Simulation summary

Compound & System & Functional & Remark & log10 k_des (s⁻¹) at 200 °C & log10 k_des (s⁻¹) at 300 °C & log10 k_des (s⁻¹) at 400 °C \\
\hline
cyclopentadiene adsorbed on Ru(10-11) & - & detailed balance with unit sticking on optB88-vdW//rev-vdW-DF2 & the same calculation in rev-vdW-DF2 missed its lab check on binding energies; some starts fell apart, so it may be short-lived & -8.5 & -3.8 & -0.6 \\
SiH3Cl/RhSi(011) (MnP-type, Si-terminated, axes b < a < c) & - & detailed balance with unit sticking on rev-vdW-DF2 & this method missed its lab check on binding energies; some starts fell apart, so it may be short-lived & 9.8 & 10.8 & 11.5 \\
Al(acac)I2 adsorbed on Al-terminated θ-CuAl2(001) & acac: acetylacetonate & detailed balance with unit sticking on rev-vdW-DF2 & this method missed its lab check on binding energies; an adsorbate has partly split & -4.1 & 0.1 & 3.0 \\
H2O* on Cu(111) & - & detailed balance with unit sticking on optB88-vdW//rev-vdW-DF2 & the same calculation in rev-vdW-DF2 missed its lab check on binding energies & 11.5 & 11.9 & 12.2 \\
NiI2 adsorbed on NiSi(111) exposing both Ni and Si atoms & - & detailed balance with unit sticking on rev-vdW-DF2 & this method missed its lab check on binding energies; some starts fell apart, so it may be short-lived & -27.4 & -19.6 & -14.2 \\
Rh(CH2CHCH2)(CO)2* on Rh(211) & - & detailed balance with unit sticking on RPBE//rev-vdW-DF2 & the same calculation in rev-vdW-DF2 missed its lab check on binding energies & -5.9 & -1.7 & 1.2 \\
MoOCl3 on the Si-terminated (110) surface of Mo3Si & - & detailed balance with unit sticking on r2SCAN+rVV10//rev-vdW-DF2 & the same calculation in rev-vdW-DF2 missed its lab check on binding energies & -13.9 & -8.0 & -4.0 \\
CH2CO* on Mo(111) & - & detailed balance with unit sticking on optB88-vdW//rev-vdW-DF2 & the same calculation in rev-vdW-DF2 missed its lab check on binding energies & -10.4 & -5.6 & -2.2 \\